DFT results

formula; symmetry; functional; total magnetic moment per atom [μB/atom]
Gd6S11; P2; PBE; 0.0
VSeCl; I-4m2; r2SCAN; 0.7